{"compound": "β-Si3N4(0001) with NH2 and NH coverages of 6.0 and 6.0 nm⁻²", "system": "band of the bend of NH bonded to two Si (2 modes per cell) at the reacting site before the step Ru(chd)(CO)3 → Ru(chd)(CO)2* + CO (chd = 1,3-cyclohexadiene), cell area 1.5 nm²", "method": "GGA-PBEsol", "remark": "such values missed their lab check in r2SCAN+rVV10", "harmonic vibrational frequency (intensity-weighted average) [1/cm]": 1189}
{"compound": "fluorinated wurtzite ZnO(10-10) (F coverage 11.9 nm⁻²)", "system": "surface Zn atom (bonded to 2 O and 2 F, and to Cl of the adsorbate; 2.6 Å below the adsorbate-free surface's top heavy atom) beside reacted TiCl4 (split into Cl3Ti (on F, O and Zn) and Cl (on Zn)), surface concentration Γ = 0.75 nm⁻²", "method": "PBEsol ΔSCF on r2SCAN+rVV10 geometries", "remark": "its lab check passed, but had no case like this; the surface is metastable, as it has a lower form; its calibration, in a metal, may not carry over; other products may be lower", "Zn 2p3/2 core ionization energy (relative to the vacuum level of the surface with no adsorbate, calibrated using one experimental peak) [eV]": 1028.41}
{"compound": "Ga_Si near the Si3N4/GaN polar-face interfaces", "system": "a-Si3N4/GaN(0001) Ga-face, interface 1, 5.6 Å into the a-Si3N4, site bonded to 4 N", "method": "HSE06", "remark": "one site in one model", "net spin moment of the cell at charge -1 [μB]": 0.00, "nearest-neighbor distance of the Ga atom, to N, charge state -1 [Å]": 1.818, "IAO charge of the Ga atom, charge state -1 [e]": 0.95}
{"compound": "conversion of adsorbed Rh(CH2CHCH2)3 and adsorbed oxygen into adsorbed Rh(CH2CHCH2)2(CH2CHCH) and adsorbed OH on Rh(111)", "method": "harmonic transition-state theory on r2SCAN+rVV10//rev-vdW-DF2", "remark": "the same calculation in rev-vdW-DF2 missed its lab check on barriers; a lower path, on which other bonds change too, may exist; the barrier may be far too high, as the path may not begin at the reactant's lowest pose; the slab's lower magnetic state isn't used", "lg(kf/s⁻¹) at 200 °C, site-normalised, unit coverages": -1.5, "lg(kf/s⁻¹) at 300 °C, site-normalised, unit coverages": 1.2, "lg(kf/s⁻¹) at 400 °C, site-normalised, unit coverages": 3.0}